compound  space group  case  method  remark  result
phosphosilicate glass (PSG) with P:Si = 1:8 (Si32P4O74 model)  -  reaction P-O + CH3OH → P-OCH3 + H-O of one molecule with one P-O bond, attack on P with 4 O ligands, at one bond of length 1.59 Å selected for a low TS, leaving O attached to 1 P and 1 Si at 136° relative to the bond  PBE0-D3(BJ) on r²SCAN+rVV10 geometries  the glass is a bond-switching model; the highest of 2 saddles; the H passes by way of another atom; a higher saddle may lie on the way  theoretical gamma-point energy gap of the simulation cell at the TS geometry 6.70 eV
zinc-blende AlAs  F-43m, #216  titanium at the aluminum position, energetically preferred configuration in each charge state  DFT-r2SCAN  not checked against measurements  relaxation volume at charge +1, Fermi level at the top of the valence band 3.7 Å^3; Ω_rel for q = +1 with EF at the conduction-band minimum 0.5 Å^3; ∂E^f/∂ε_biax, (001) plane, tensile ε > 0, q = +1, EF = VBM -18 meV/%; formation energy strain slope, uniaxial tension ∥ [110], q = +1, EF − E_VBM = 0 -9 meV/%
zinc-blende GaP  F-43m  Tc on Ga's site, charge -1, spin 1/2, about C3v symmetry, nucleus: P with 1 Tc at 2.33 Å and 3 Ga at 2.34 Å, 2.33 Å from the atom with the most spin  DD-PBE0 on HSE06 geometries  the isotropic part lacks core polarization  A_iso(³¹P) 37.7 MHz; ³¹P dipolar HFC A_dip (A∥ = A_iso + 2A_dip) 16.1 MHz
Br at the Σ5 (310)[001] symmetric tilt grain boundary in bcc Mo  -  one solute atom per 0.78 nm²  DFT-r2SCAN  not checked against measurements  surface segregation energy from a substitutional site in bulk Mo, solute left at its as-cleaved site (negative if bound) -6.40 eV
clean Al(111)  -  band of the Mo-F stretch of F bonded to Al and Mo (the 2nd highest in wavenumber of 3 such; one mode per cell) at the reacting site after the step MoF6 → MoF5* + F*, 1.1 nm² surface cell  rev-vdW-DF2  the product may have lower forms  bond length averaged over the stretching bonds 2.122 Å
Re adatom on bare MgO(100)  -  -  rev-vdW-DF2  the same calculation in r2SCAN+rVV10 missed its lab check on metal adatoms  Ead, free-atom reference (negative for exothermic adsorption) -0.953 eV
AlTi  P4/mmm, #123  CuAu-type (L1_0), balanced biaxial tension within (001), zero stress normal to the plane  DFT-r2SCAN  run without spin, though a magnetic state lies lower at the highest stress; past the first instability in r2SCAN  strain along the plane normal under 8% biaxial strain -9.6 %; strain along the plane normal under 9% biaxial strain -11.3 %; strain along the plane normal under 10% biaxial strain -13.9 %
non-crystalline In-Zn oxide of metal composition In:Zn = 2:1  -  In atom (bonded to 5 O at 2.09 to 2.32 Å), non-defective cell, melt-quench realization 3  r²SCAN with semicore states  such values missed their lab check, which had only other elements; a learned potential made the glass  ¹¹⁵In nuclear quadrupole coupling constant (C_Q) 478 MHz
thermal ALD of Ru on Ru(10-11) using Ru(chd)(CO)3 and CH3OH  -  doses: 10 Pa for 2 s then 100 Pa for 10 s, with 5 s purges, chd: 1,3-cyclohexadiene  a mean-field microkinetic model on rev-vdW-DF2 (worse than guessing on published processes)  this model missed its lab check; the precursor already loosens a ligand as it lands; the model has no sink for the precursor's carbon, so any that stays limits growth; no growth of Ru, with solid C favoured; that may be false, as this functional puts deposition too far uphill; a gap in growth may be false, as a full layer can jam in the model  net GPC (Ru, 400 °C) 0.014 atoms/nm²
(001)-oriented anatase TiO2 after surface hydroxylation (4.7 × 10¹⁴ terminal OH groups/cm²)  -  adsorbed product of the step O-H* + GaMe3 → O-GaMe2* + CH4, surface coverage 0.78 nm⁻²  r²SCAN on r²SCAN+rVV10 geometries  the real surface's full reconstruction is left out; the product may have lower forms  adsorbate-induced vacuum level shift relative to the adsorbate-free surface -0.06 eV
H-terminated Si0.5Ge0.5(100)-(2×1) (one H per dimer atom)  -  C atom (in C2H2; bonded to H and C, and to Ge of the surface) of reacted C2H2 (inserted into a surface Ge-Si bond), surface coverage 0.82 nm⁻²  r²SCAN on r²SCAN+rVV10 geometries  one random arrangement of the alloy; other products may be lower  ground-state q_Bader(C) -0.38 e
reduced-density amorphous InGaZnO4 (ρ = 5.53 g cm⁻³)  -  O atom (bonded to 1 Ga and 2 Zn; 2.76 Å from the defect) at two interstitial H from a split H2 (charge 0; as one H on metal and a hydroxyl; the metals nearest to either H are Zn at 1.7 Å, Zn at 1.7 Å, Zn at 2.3 Å, Ga at 2.4 Å and Ga at 2.6 Å)  LAK on r²SCAN geometries  such values missed their lab check; a learned potential made the glass  NQCC C_Q for ¹⁷O 4.45 MHz
P_In near the pseudomorphic In0.5Ga0.5As/InP(001) heterointerface  -  3.8 Å into the InP from interface 1, at a site bonded to 4 P, Fermi level at the VBM of In0.5Ga0.5As, against black P and tetragonal In  HISS  one site in one model; a hybrid's energy for a metal is a doubtful reference; not checked against measurements  defect formation energy in charge state +2 1.91 eV; defect formation energy in charge state +1 2.47 eV; defect formation energy in charge state 0 3.16 eV; defect formation energy in charge state -1 4.63 eV
La-doped tetragonal (P42/nmc) ZrO2 with La on 6.25% of cation sites and compensating vacancies on 1.56% of O sites  -  epitaxially strained to the (001) plane of the polar phase at 0% biaxial strain, in its own lowest-energy orientation, single Zr30La2O63 SQS  r²SCAN+rVV10  this method missed its lab check  energy above the polar Pca2_1 film 6.2 meV per formula unit
substrate-free HfO2 film with a thickness of 6 cation layers, cut parallel to the (100) plane of the polar Pca21 crystal  -  bulk P along [001], HF surface density of 1 per 25 Å² on each of the two faces  LDA on r²SCAN+rVV10 geometries  not checked against measurements; the bare film is only metastable  E_ads per HF on the clean slab (negative if exothermic) -2.863 eV
Ti_i in amorphous Mo2C  -  inserted into the largest voids, then relaxed, average over sites  RPBE on r²SCAN geometries  the same calculation in r2SCAN missed its lab check; a learned potential made the glass; single hops understate the barrier to diffusion  minimum migration energy for one hop 1.85 eV; E_sol at the TS of the minimum-barrier hop (vs. bulk Ti) 1.86 eV
MoSi2 thermal ALD with an AB sequence of Mo(N(CH3)2)4 and Si2H6 on Si-terminated tetragonal MoSi2(112)  -  doses: 10 Pa for 2 s then 100 Pa for 10 s, with 5 s purges  a mean-field microkinetic model on r²SCAN+rVV10//rev-vdW-DF2 (worse than guessing on published processes)  this model missed its lab check; growth from the precursor alone may be false; the model has no sink for the precursor's carbon, so any that stays limits growth; saturation is unsure, as dense layers rebuild the surface  bottom of the ALD process temperature window, scan of 50–400 °C 200 °C
Sc(CH3C(O)CHC(CH2)O)(acac) adsorbed on Sc/Si-terminated ScSi(010) (axes c < a < b)  -  acac: acetylacetonate  RPBE//rev-vdW-DF2  the same calculation in rev-vdW-DF2 missed its lab check  formation energy (reference phases: Sc(s), CH4(g), H2O(g), H2(g)) 5.74 eV
monolayer α-In2Se3-type Ga2Se2Te whose planes run Se, Ga, Te, Ga, Se from the bottom  -  in a form with both metals fourfold, on its own relaxed lattice  DFT-PBEsol  not checked against measurements; rough, as the gap is nearly or fully closed; the gap closes away from the polar form, so it's sensitive to the k-mesh; the polar form is unstable  energy relative to the polar phase -56.41 meV per 5-atom cell
amorphous In-Ga-Zn-O (In:Ga:Zn = 2:3:1)  -  O atom (bonded to 2 Ga and 1 Zn; 3.09 Å from the defect) at an O vacancy (charge +2; the missing O was bonded to 3 In; nearest metals In at 2.2 Å, In at 2.4 Å, In at 2.7 Å, Ga at 2.8 Å and Zn at 3.3 Å)  LAK on r²SCAN geometries  such values missed their lab check; a learned potential made the glass  NQCC C_Q for ¹⁷O 5.79 MHz
gaseous InF2Cl  -  name: chlorodifluoroindium  binary-encounter-Bethe (BEB) theory on G0W0 levels//ωB97X-D3(BJ)  not checked against measurements  ⟨σ_ion v⟩ for Maxwellian electrons at kT_e = 2 eV 7.1e-17 m³/s; ⟨σ_ion v⟩ for Maxwellian electrons at kT_e = 3 eV 8.8e-16 m³/s; ⟨σ_ion v⟩ for Maxwellian electrons at kT_e = 5 eV 7.7e-15 m³/s; ⟨σ_ion v⟩ for Maxwellian electrons at kT_e = 10 eV 4.9e-14 m³/s
non-crystalline Ga-Zn oxide of metal composition Ga:Zn = 1:5  -  O atom (bonded to 2 Ga and 1 Zn; to 2 Ga and 2 Zn without the defect; 2.68 Å from the defect) at an O vacancy holding one H (charge +1; as H on metal; the missing O was bonded to 1 Ga and 2 Zn; nearest metals Zn at 1.7 Å, Zn at 1.8 Å, Ga at 2.9 Å, Zn at 3.0 Å and Zn at 3.5 Å)  HSE06 on r²SCAN geometries  such values missed their lab check; a learned potential made the glass  NQCC C_Q for ¹⁷O 4.59 MHz
amorphous In-Ga-Zn-O (In:Ga:Zn = 1:4:1)  -  Ga atom (bonded to 4 O at 1.81 to 1.88 Å), non-defective cell, melt-quench realization 3  LAK on r²SCAN geometries  such values missed their lab check; a learned potential made the glass; the sign means little, as η is near 1  C_Q(⁷¹Ga) 14.9 MHz
β-Ga2O3  C2/m, #12  rhenium at the gallium position, charge +2, spin 1, on the Ga site with 6 O at a mean 2.00 Å, about C1 symmetry, nucleus: Ga with 6 O at 1.90 to 2.18 Å, 3.14 Å from the atom with the most spin  PBEsol on HSE06 geometries  -  CQ(⁶⁹Ga) 11.8 MHz; net unpaired spin inside the atomic Voronoi polyhedron 0.015 electrons
an extra N atom in amorphous Ru72B28  -  in one cell, at the highest saddle of the easiest endless path, with nearby atoms B 1.57, Ru 2.01, Ru 2.01, Ru 2.02, Ru 2.04, Ru 2.49 Å away, without zero-point energy  DFT-r2SCAN  not checked against measurements; a most stable site has a host atom moved to another place, and a lower one may have been missed; an unconverged hop may be higher; for H in metallic glasses such barriers are mostly above the measured ones; a learned potential made the glass  diffusion energy barrier 1.57 eV
WO2Cl2(ads) on Si-terminated t-WSi2(112) (I precoverage = 5.6 nm⁻²)  -  supercell area of 1.24 nm²  RPBE//rev-vdW-DF2  the same calculation in rev-vdW-DF2 missed its lab check on clean surfaces; the surface itself rearranges; the layer rearranges into a lower form than its reference; an adsorbed state may be short-lived; may include a further rebuilding of the surface  adsorption energy ΔE_ads (exothermic negative) 1.46 eV
unpassivated germanium (100) in the p(2×2) tilted-dimer structure  -  surface Ge atom (bonded to 3 Ge, and to Ga of the adsorbate; 0.2 Å below the adsorbate-free surface's top heavy atom) beside intact adsorbed GaEt3, surface coverage 0.78 nm⁻²  PBEsol ΔSCF on r²SCAN+rVV10 geometries  its lab check passed, but had no case like this; a 3p hole stands in for the 3d one; at best metastable, as a reacted form is lower  Ge 3d5/2 BE (vs. E_vac of the adsorbate-free surface, one-point calibration to experiment) 33.49 eV; ΔBE(Ge 3d5/2) vs. the substrate peak -0.33 eV
otherwise adsorbate-free GaSb(110) surface  -  reaction SH* → S* + H* (decomposition of an adsorbed fragment; the group's H moves to a surface Sb atom that is three or more bonds from its site, and its S atom bonds to a surface Sb atom that is bonded to its site) at two bonded surface atoms (Ga-SH and Sb-H), 1.58 nm² supercell  transition-state theory on r²SCAN+rVV10  this method missed its lab check on barriers  common logarithm of the reaction rate constant over the barrier (s⁻¹) at T = 400 °C -1.2; common logarithm of the reaction rate constant over the barrier (s⁻¹) at T = 550 °C 1.2; common logarithm of the reaction rate constant over the barrier (s⁻¹) at T = 700 °C 3.0
non-crystalline Ga-Zn oxide of metal composition Ga:Zn = 2:1  -  O atom (bonded to 2 Ga and 2 Zn; 3.28 Å from the defect) at interstitial H (charge -1; as H on metal; nearest metals Zn at 1.6 Å, Ga at 1.9 Å, Ga at 2.9 Å, Ga at 2.9 Å and Ga at 3.0 Å)  DFT-r2SCAN  such values missed their lab check; a learned potential made the glass; usually not the lowest form at this charge  NQCC C_Q for ¹⁷O 1.88 MHz; asymmetry parameter of the nuclear quadrupole interaction 0.79
layered hexagonal (held flat) AlN with O on 6.25% of the anion sites and compensating vacancies on 2.08% of the cation sites  -  clamped to the wurtzite phase's (0001) plane at +2% biaxial strain, Al47N45O3 cell  r²SCAN+rVV10  -  average QTAIM atomic charge of Al 2.53 e; average QTAIM atomic charge of N -2.53 e; average QTAIM atomic charge of O -1.76 e
AlN  P63mc, #186  (10-10) cleavage through a layer of substitutional Fe on Al sites, WZ phase, Fe coverage of the plane 1.62 nm⁻² = 1 per 4 primitive surface cells, cell charge q = 0, interlayer distance at the cut 1.79 Å, both surfaces Al–N terminated  HSE06 on r²SCAN geometries  not checked against measurements; may depend on the slab's thickness  change in relaxed work of separation per Fe atom (bulk-to-surface segregation energy, negative if embrittling) -0.56 eV; relative shift of the relaxed separation work from the pure-crystal value -3.1 %; relaxed work of separation W_sep (both surfaces combined) 4.53 J/m^2
HfO4Si  I41/amd, #141  complex formed by yttrium at the hafnium position and yttrium at the hafnium position, charge 0, spin 1, about C2h symmetry, nucleus: Y with 8 O at 2.13 to 2.45 Å, part of the defect, 2.35 Å from the atom with the most spin, mean of 2 alike  DD-PBE0 on HSE06 geometries  the isotropic part lacks core polarization  ⁸⁹Y isotropic hyperfine coupling constant 3.45 MHz; A_dip(⁸⁹Y) (A∥ = A_iso + 2A_dip) 0.09 MHz